Calculated properties

wurtzite AlN with Yb on 16.7% of the cation sites, stress-free, one quasi-random Al40Yb8N48 cell
functional: r2SCAN+rVV10
mean Born effective charge of Al (perpendicular to c): 2.58 e
mean Born effective charge of Al (along c): 2.70 e
mean Born effective charge of Yb (perpendicular to c): 2.94 e
mean Born effective charge of Yb (along c): 3.23 e
mean Born effective charge of N (perpendicular to c): -2.64 e
mean Born effective charge of N (along c): -2.79 e

t-phase Hf$_{0.5}$Zr$_{0.5}$O$_2$ (P42/nmc) with 6.25% Al (cation-site basis) and 1.56% compensating O vacancies (O-site basis), ε$_{xx}$ = ε$_{yy}$ = 0% referred to the polar phase's (111) plane, this phase's own lowest-energy orientation, one SQS realization, Hf$_{15}$Zr$_{15}$Al$_2$O$_{63}$
functional: r2SCAN+rVV10
remark: the tetragonal cell is distorted, and is tetragonal only on average
mean Born effective charge of Al: 3.22 e
mean Born effective charge of Hf: 5.17 e
mean Born effective charge of Zr: 5.32 e
mean Born effective charge of O: -2.60 e